Calculated properties

| crystal | case | method | remark | result |
|---|---|---|---|---|
| a-SiO₂ with a surface OH coverage of 4.1 per nm² | isopropoxodimethylaluminium adsorbed on a full inhibitor layer of bis(dimethylamino)dimethylsilane (bound by SiMe2(NMe2)2 + H* → SiC4H12N* + C2H7N; 2.1 per nm²), simulation cell cross-section 1.45 nm² | transition-state theory on optB88-vdW//r2SCAN+rVV10 | not checked against measurements; one patch of a glass that a learned potential made; the slab has a lower form; with estimated vibrations | Arrhenius activation energy of molecular desorption (250 °C) 1.36 eV; log10 of the rate constant of molecular desorption in s⁻¹ (150 °C) 4.4; log10 of the rate constant of molecular desorption in s⁻¹ (250 °C) 7.5; log10 of the rate constant of molecular desorption in s⁻¹ (350 °C) 9.6 |
| indium gallium oxide (amorphous, 1 In per 1 Ga) | In atom (bonded to 5 O at 2.05 to 2.20 Å), melt-quench model no. 2, without defects | r2SCAN with semicore states | such values missed their lab check, which had only other elements; a learned potential made the glass | quadrupole coupling C_Q of ¹¹⁵In -147 MHz |
| low-density amorphous structure of InGaZnO₄ at 4.75 grams per cubic centimetre | Zn atom (bonded to 4 O; 3.61 Å from the defect) at an O vacancy holding one H (charge -1; as H on metal; the missing O was bonded to 2 In and 1 Ga; nearest metals Ga at 1.7 Å, In at 1.9 Å, Ga at 3.3 Å, Zn at 3.6 Å and In at 3.7 Å) | r2SCAN meta-GGA | such values missed their lab check; a learned potential made the glass; it may ionize in a larger cell; metals trap two of the electrons, and in HSE06 such forms are almost never as stable as charge +1 | quadrupole coupling C_Q of ⁶⁷Zn 29.0 MHz; field-gradient asymmetry η 0.55 |
| (0001)-oriented 4H-SiC in which every outermost silicon atom carries one hydrogen atom | etch step (*C)SiH3 + H(g) → *CH + SiH3(g) (H• breaking the last Si-C back bond, from the C side; once the site has reacted with 2 H2), supercell cross-section 0.98 nm² | rev-vdW-DF2//r2SCAN+rVV10 | not checked against measurements; may include the relief of strain in an etched pit; on the hexagonally stacked one of this polytype's two terraces | reaction energy (from the separated reactants to the separated products) -2.02 eV |